Calculated properties

Task: estimate the r2SCAN+rVV10 result for initially adsorbate-free anatase TiO₂(001) with 10.9 O per nm² swapped for S (lateral cell area of 1.28 nm²) (remark: a rebuilt layer, which a real surface needn't reach; from a provisional projection; the starting surface has a lower form).
Answer: mean ICOHP of the intact Ti–O back bonds before modification, for surface Ti bonded to 2 S of the added atoms -4.20 eV and bond-averaged ICOHP for intact back bonds from surface Ti with 2 added S to neighboring O, after modification -4.29 eV

Task: estimate the r2SCAN+rVV10 result for pristine hexagonal-phase La₂O₃(0001) slab after HBr adsorption at 3.3 per nm² (lateral cell area of 1.20 nm²) (remark: a rebuilt layer, which a real surface needn't reach; from a provisional projection).
Answer: mean ICOHP of the intact La–O back bonds before modification, for surface La bonded to 1 Br of the added atoms -3.17 eV and bond-averaged ICOHP for intact back bonds from surface La with 1 added Br to neighboring O, after modification -3.40 eV